| Compound | Space group | System | Functional | Remark | Result |
|---|---|---|---|---|---|
| CClF3 | Cmc21 | at 8 GPa | r²SCAN+D3(BJ) | - | theoretical E_gap 7.23 eV |
| Cd2OTe | P3m1 | at 1 GPa | DFT-PBEsol | - | softest optical mode frequency at q = 0 (negative if unstable) 19.62 cm-1 |
| tetragonal AlGa2In3As6 | P-4m2 | - | DFT-PBEsol | - | VRH shear modulus G 32.25 GPa; polycrystalline Young's modulus (Hill) 82.36 GPa; elastic constant C11 110.4 GPa; elastic constant C12 27.55 GPa; elastic constant C13 46.81 GPa; elastic constant C33 90.06 GPa |
| orthorhombic AuPdRuV | Pmmm | - | PBEsol+DMFT | - | highest long-lived on-site d-electron moment in the paramagnetic (PM) phase 0.681 Bohr magnetons; maximum equal-time d-shell moment 2.025 Bohr magnetons; quasiparticle mass enhancement 1.579 |
| rhombohedral SnTi2N | R3m | - | PET-OMat-S (machine-learned potential) | - | volume per atom 14.5 A^3/atom |
| monoclinic Hf2GeS4Se2 | Cm | - | HSE06+D3(BJ) | - | softest optical mode frequency at q = 0 (negative if unstable) 55.91 cm-1 |
| hexagonal ZnMo4SiC2 | P-6m2 | at the lattice parameters of Mo4ZnGaC2 | DFT-r2SCAN | - | resistivity ρ at 300 K 50.4 uOhm cm |
| Sr3Y2Ag2O5Se2 | I4/mmm | - | DFT-r2SCAN | without LO-TO splitting | highest-frequency Γ mode without LO–TO splitting 680 cm-1 |